Calculated properties

RPBE gives the asymmetric 48.2° grain boundary (5 -7 1)/(-1 -1 1) (Σ15) in fcc Rh (remark: not checked against measurements; a lower structure may exist) a grain boundary energy (γ_gb) of 1.29 J/m2. RPBE//rev-vdW-DF2 gives atomic boron adsorbed as a layer on Ni(111) (in-plane cell area 0.85 nm²) (remark: not checked against measurements) a mean reaction energy per adsorbate for forming the adlayer from BH3(g) and H2(g), at 1.2 nm⁻² of -0.75 eV and a mean reaction energy per adsorbate for forming the adlayer from BH3(g) and H2(g), at 23.6 nm⁻² of -0.83 eV. r2SCAN+rVV10 predicts that a surface O atom (bonded to H and Si, and to Mo of the adsorbate; donating an H bond to O; 0.3 Å below the adsorbate-free surface's top heavy atom) beside intact adsorbed MoOCl4 on (101)-oriented α-cristobalite SiO2 with a single-silanol surface concentration of 4.9 × 10¹⁴ cm⁻² (surface coverage 0.61 nm⁻²) has a d_O-H of 0.98 Å, a d_O-Si of 1.66 Å, an O–Mo bond length to the adsorbate of 2.47 Å and a H···O distance as donor D in D–H···O of 2.07 Å. DFT (r2SCAN) predicts that an O atom (bonded to 3 In; 3.67 Å from the defect) at interstitial H (charge -1; as a hydroxyl; nearest metals In at 2.5 Å, In at 2.5 Å, In at 2.6 Å, In at 2.8 Å and In at 2.8 Å) in In2O3 with an amorphous structure (remark: not checked against measurements; a learned potential made the glass; it may ionize in a larger cell; metals trap two of the electrons, and in HSE06 such forms are almost never as stable as charge +1; includes a lasting rearrangement of the glass; without the cell's charged background, about 0.2 eV higher per unit of positive charge; with the core hole its sign may differ) has an O 1s binding energy shift in the initial-state approximation, relative to the O mean in the pristine film of -0.55 eV and an initial-state O 1s core-level binding energy shift relative to the same atom in the defect-free structure of -0.01 eV. r2SCAN+rVV10//rev-vdW-DF2 predicts that SiCl_ads + H_ads -> HCl_ads + Si_ads on t-WSi2(112) (Si-terminated) (remark: not checked against measurements) has a reaction energy with each species adsorbed separately of 1.50 eV. scalar-relativistic MP2 predicts that the Br + Pb system (two neutral atoms in free space) (vs. E_cm, classical scattering on the repulsive part of V(r), lowest state found) (remark: not checked against measurements) has a momentum transfer cross-section σ_mt at a collision energy of 100 eV of 5.37 Å², a momentum transfer cross-section σ_mt at a collision energy of 300 eV of 3.43 Å², a momentum transfer cross-section σ_mt at a collision energy of 1000 eV of 1.96 Å² and a momentum transfer cross-section σ_mt at a collision energy of 3000 eV of 1.07 Å². HSE06 on r2SCAN geometries gives a Zn atom (bonded to 4 O; 3.72 Å from the defect) at an O vacancy (charge 0; the missing O was bonded to 1 In, 1 Ga and 2 Zn; nearest metals Ga at 1.8 Å, Zn at 1.9 Å, Zn at 2.4 Å, In at 2.5 Å and In at 3.4 Å) in amorphous phase of In-Ga-Zn-O with 3:1:2 cation stoichiometry (remark: such values missed their lab check; a learned potential made the glass) a ⁶⁷Zn quadrupole coupling C_Q (eQV_zz/h) of -29.0 MHz. scalar-relativistic r2SCAN gives the Fe + Cu system (two neutral atoms in free space) (most stable electronic state found) an energy gap between the two lowest electronic configurations found at 0.3 Å of 0.45 eV, an energy gap between the two lowest electronic configurations found at 0.35 Å of 0.91 eV, an energy gap between the two lowest electronic configurations found at 0.4 Å of 0.44 eV, an energy gap between the two lowest electronic configurations found at 0.45 Å of 0.40 eV, an energy gap between the two lowest electronic configurations found at 0.5 Å of 0.02 eV and an energy gap between the two lowest electronic configurations found at 0.6 Å of 0.48 eV. G0W0@r2SCAN + r2SCAN relaxation energies gives interstitial P in monoclinic HfO2 (P21/c) (remark: a lower state may be missing; the host's gap may be too narrow; not converged with the cell's size; not checked against measurements) a transition level ε(3-/1-) measured from the VBM of 4.66 eV. LAK on r2SCAN geometries predicts that an In atom (with a share of the trapped electrons; neighbours O at 2.13, 2.14, 2.17 and 2.52 Å; nearest metal Ga at 2.73 Å; 2.66 Å from the defect) at interstitial H (charge -1; as a hydroxyl; nearest metals Ga at 2.4 Å, Zn at 2.6 Å, In at 2.7 Å, In at 2.7 Å and Zn at 3.0 Å) in amorphous phase of In-Ga-Zn-O with 1:3:6 cation stoichiometry (remark: such values missed their lab check, which had only other elements; a learned potential made the glass; metals trap two of the electrons, and in HSE06 such forms are almost never as stable as charge +1) has a ¹¹⁵In C_Q of 331 MHz and a quadrupolar asymmetry parameter η_Q of 0.38. PBE0-D3(BJ) gives the gas-phase reaction SeF → Se + F an enthalpy of bond dissociation at 298 K of 329.6 kJ/mol and an entropy of reaction, ΔS_rxn (T = 298 K, P = 1 bar) of 101 J/(mol K). LC-ωPBE-D3(BJ)/SMD//B3LYP-D4 predicts that the aqueous cleavage of the Si-C bond of Si(OH)3-CH2SiH3 (a cluster model of SiC or SiCO) by HF (4 further explicit waters, etchant at 1 mol/L, dissociative path) (remark: this method missed its lab check) has a relative Gibbs energy of the pre-reactive complex (25 °C, separated reactants as zero) of 19.9 kJ/mol, a Gibbs energy of the first transition state relative to the separated reactants (Si-C breaks and 2 H transfers, 25 °C) of 160.2 kJ/mol, a Gibbs free energy of the intermediate (bond cleaved, nothing in its place) relative to the separated reactants at 25 °C of 128.0 kJ/mol, a Gibbs free energy change from the free reactants to the second transition state (formation of the Si–F bond and 2 hydrogen transfers) at 25 °C of 154.0 kJ/mol and a Gibbs free energy change from the separated reactants to the product complex at 25 °C of -70.9 kJ/mol. PBEsol ΔSCF on r2SCAN+rVV10 geometries predicts that a surface Mo atom (bonded to O, H and 10 Mo; 1.2 Å below the adsorbate-free surface's top heavy atom; one of 2 alike) beside adsorbed atomic H on Mo(110), with half a layer of O in threefold hollows (2×1) (coverage 0.89 per nm²) has a Mo 3d5/2 binding energy (referenced to the Fermi level, calibrated to one measured line) of 228.00 eV and a Mo 3d5/2 chemical shift referenced to the substrate's own Mo 3d5/2 line of 0.11 eV. HSE06 ΔSCF on r2SCAN geometries predicts that a Ga atom (with a share of the trapped electrons; neighbours O at 1.86, 1.89 and 1.96 Å; nearest metal In at 2.74 Å; 2.82 Å from the defect) at interstitial H (charge -1; as a hydroxyl; nearest metals Ga at 2.5 Å, Ga at 2.7 Å, In at 2.7 Å, Zn at 2.7 Å and Ga at 2.8 Å) in InGaZnO4 with an amorphous structure (remark: not checked against measurements; a learned potential made the glass; it may ionize in a larger cell; metals trap two of the electrons, and in HSE06 such forms are almost never as stable as charge +1; includes a lasting rearrangement of the glass; without the cell's charged background, about 0.2 eV higher per unit of positive charge) has a Ga 2p core-level binding energy shift relative to the Ga average in the defect-free film of -0.75 eV. optB88-vdW//rev-vdW-DF2 predicts that the dissociation of SiH2N(C(CH3)(NCH3))(CH3)* into Me-amd* and SiH2* on Ru(0001) (Me-amd: N,N'-dimethylacetamidinate) (remark: not checked against measurements) has a reaction energy with each species adsorbed separately of -0.16 eV. DFT (PBEsol) gives the 16-formula-unit anatase TiO2 supercell with 1 Hf substituted for Ti (unstressed P-4m2 structure, a ≤ b in the ideal anatase setting) (remark: the same calculation in r2SCAN+rVV10 missed its lab check) a soft-mode frequency ω_s in the a direction of 106 cm⁻¹, a soft TO mode frequency for E ∥ b of 106 cm⁻¹, a soft TO mode frequency for E ∥ c of 315 cm⁻¹, a relative weight of the soft mode in the phonon part of the permittivity (E ∥ a) of 0.13, a soft-mode fraction of the ionic dielectric constant along b of 0.13 and a soft-mode share of the c-axis lattice permittivity of 0.55. r2SCAN-D4//ωB97X-D3(BJ) gives the gas-phase dissociative ionization e⁻ + InHMe2 → InHMe⁺ + CH3 + 2 e⁻ (remark: not checked against measurements) a thermochemical threshold at 0 K of 8.76 eV. optB88-vdW//rev-vdW-DF2 gives the reaction of the adsorbed tetramethylethylenediamine complex Co(tmeda)Cl2 with adsorbed AlH3 to yield the adsorbates Co(tmeda)Cl and AlH3Cl on CoAl(110) terminated by aluminum and cobalt (tmeda: tetramethylethylenediamine) (remark: this method puts whole depositions too far uphill) a reaction energy with each species adsorbed separately of -0.84 eV. DFT (r2SCAN) predicts that Cu_{i} in yttrium aluminum garnet (YAG) (remark: this charge state isn't settled) has a net atomic charge of Cu from Bader analysis, defect charge state +3 of 1.28 e. DFT (r2SCAN) predicts that a Ga atom (bonded to 4 O; 2.78 Å from the defect) at interstitial H (charge -1; as a hydroxyl; nearest metals Ga at 2.4 Å, Zn at 2.6 Å, In at 2.7 Å, Ga at 2.8 Å and In at 2.9 Å) in amorphous In-Ga-Zn oxide (In:Ga:Zn = 3:2:1) (remark: such values missed their lab check; a learned potential made the glass; it may ionize in a larger cell; metals trap two of the electrons, and in HSE06 such forms are almost never as stable as charge +1) has a NQCC C_Q for Ga-71 of -16.9 MHz and a quadrupolar asymmetry parameter η_Q of 0.24. RPBE//r2SCAN+rVV10 predicts that the etch step (*C)3SiH + HF(g) → (*C)3SiF + H2(g) (HF replacing H) on 4H-SiC(0001) with a single hydrogen atom chemisorbed on each first-layer Si atom (simulation cell of 0.98 nm²) (remark: r2SCAN+rVV10 missed its lab check on barriers; on the hexagonally stacked one of this polytype's two terraces) has a forward barrier from the adsorbed state of 1.74 eV, a TS energy relative to isolated reactants of 1.75 eV and an activation energy of the reverse reaction starting from the adsorbed products of 2.88 eV. harmonic transition-state theory on rev-vdW-DF2 predicts that the reaction SiI3N(C(CH3)(NCH3))(CH3)* → Me-amd* + SiI3* on Si-terminated CoSi2(111) (Me-amd: N,N'-dimethylacetamidinate) (remark: this method missed its lab check on barriers; a lower, chelated state may have been missed; only an estimate, as no saddle converged) has a 200 °C forward rate constant, log10(k/s⁻¹) of 6.8, a 300 °C forward rate constant, log10(k/s⁻¹) of 7.9 and a 400 °C forward rate constant, log10(k/s⁻¹) of 8.6. DFT (r2SCAN) predicts that an O vacancy near the interface of a SiO2 layer on the polar faces of GaN (a-SiO2/GaN(0001) Ga-face, interface 1, 0.7 Å into the a-SiO2, site bonded to 2 Ga and 1 Si) (remark: one site in one model; includes a wider rearrangement of the stack; the same calculation in HSE06 missed its lab check) has a U_eff = E(q+1) + E(q−1) − 2E(q) at q = -1 of 0.65 eV. HSE06+rVV10 on r2SCAN+rVV10 geometries predicts that single Mn atom on bicrystalline freestanding monolayer h-BN, 21.8° tilt boundary, 5-7 ring structure with N-N bonds (remark: not checked against measurements; a trap on the path costs more to leave; from below, a trap on the path costs more to leave) has an out-of-plane diffusion barrier across the sheet from the top side, from the landing site of 1.54 eV and a crossing barrier from the lower face to the upper face, with the landed adatom as initial state of 1.49 eV.